formula; space group; functional; bulk modulus B [GPa]
LiCaN; Pnma, orthorhombic; DFT (r2SCAN); 75